Calculated properties

Al(C2H5)2(dmap) adsorbed on Al/Cu-terminated η2-CuAl(001) (axes b < c < a), dmap: 1-dimethylamino-2-propoxide by RPBE//rev-vdW-DF2 (remark: the same calculation in rev-vdW-DF2 missed its lab check) => adsorption energy (negative if bound) -0.29 eV, formation energy (against Al(s), CH4(g), H2O(g), NH3(g) and H2(g)) 7.49 eV
Ti2AlN in P63/mmc, Pt on Al's site by r2SCAN meta-GGA (remark: not checked against measurements) => solution energy (against bulk Pt and bulk Al) -0.73 eV
HCl-modified α-quartz SiO2(0001) (initially bare, siloxane-bridged, 0.7 HCl/nm²), recoil ejection of Cl from the surface, kick along the outward normal to the Cl atom, which has 1 Cl-Si bond to the surface and is outermost, 1.44 nm² cell at 0 K, one trajectory after a recoil of 6.191 eV by r2SCAN molecular dynamics => greatest force pulling the Cl back 3.60 eV/Å, rise of the Cl at the greatest force 0.57 Å, angle of its flight from the normal (as the Cl comes clear) 19 degrees, kinetic energy of its lateral motion (as the Cl comes clear) 0.05 eV, kinetic energy of the slab (as the Cl comes clear) 0.22 eV, largest displacement in the slab (as the Cl comes clear) 0.53 Å
second transition state in the aqueous cleavage of the Si-Si bond of Si(OH)3-Si(GeH3)3 (a cluster model of SiGe) by HF2⁻, 3 further explicit waters, etchant at 1 mol/L, associative path; at this point: Si-Si breaks by ωB97M-V/SMD//B3LYP-D4 (remark: the vibrations don't confirm a saddle) => Si-Si Wiberg bond order (bond to the leaving group) 0.33, intrinsic atomic orbital charge on the central Si 1.85 e, intrinsic atomic orbital charge on the leaving Si -0.37 e
Mg3CdTe4 in P-43m, Pb on Mg's site, an ordered alloy by r2SCAN+rVV10 with HSE06 band edges (remark: such peaks were too low in GaN) => emission peak if radiative (electron capture at charge +1) 1.60 eV
Ru substituting for Al at the coincidence interface of NiAl(110) with Si-terminated 3C-SiC(111), one solute atom per 1.16 nm², matched at 10:14 surface cells, rotated by 10.9°, SiC strained by 1.4% and -0.6% by r2SCAN meta-GGA (remark: this method missed its lab check; an idealized interface, with no sites tried inside the SiC) => Rice-Wang change in the work of separation per solute atom (negative if embrittling) (solute on the NiAl fracture surface) 0.64 eV, change in the work of separation per area (solute on the NiAl fracture surface) 0.09 J/m²
ruthenium monosilicide (RuSi) in #221, vacancy-mediated migration of Mo, on Ru's site, paired with a vacancy of Ru by RPBE on r2SCAN geometries (remark: not checked against measurements; may not be converged with the cell's size) => solute-vacancy binding energy (positive if they attract) -0.14 eV
gas-phase ion-pair formation e⁻ + NbHEt4 → NbEt4⁺ (rearranged) + H⁻ + e⁻ by PBE0-D3(BJ)//ωB97X-D3(BJ) (remark: not checked against measurements) => thermochemical threshold energy at 0 K 7.30 eV
MgZnO2 (Pmc21) with 12.5% of the Mg sites occupied by Sb (2.6×10²¹ cm⁻³), ordered alloy, periodic array of neutral dopants, at the undoped r2SCAN lattice, site symmetry m, no spin-orbit coupling by TASK on r2SCAN geometries (remark: not checked against measurements) => theoretical band gap of the undoped host 3.776 eV
GaF3 bulk phase in R-3c, etch reaction GaF3(s) + Hdmae(g) → GaF2(dmae)(g) + HF(g) (dmae = 2-dimethylaminoethoxide) by RPBE//r2SCAN+rVV10 (remark: only r2SCAN+rVV10 has a lab check's verdict) => overall reaction energy per atom removed 0.50 eV
hydroxylated (-111) surface of monoclinic HfO2 with 2.3 terminal OH/nm² and 2.3 bridging OH/nm², band of the O-H stretch of hydrogen-bonded OH bonded to two Hf (the higher in wavenumber of 2 such; one mode per cell) at the reacting site after the step O-H* + MoF6 → O-MoF5* + HF, 1.3 nm² cell by rev-vdW-DF2 (remark: other bonds also changed, which the equation doesn't show; the product may have lower forms) => mean length of the stretching bonds 0.975 Å
SiH3N(CH3)2 coadsorbed with a pre-existing acetylacetonate adlayer (2.6 acac per nm²) on a Co/Si-terminated CoSi(100) slab, 1.56 nm² cell, acac: acetylacetonate by rev-vdW-DF2 (remark: it may split as it lands) => C-N bond length within the adsorbate 1.45 Å, N-Si bond length within the adsorbate 1.73 Å, longest Si-H bond length within the adsorbate 1.51 Å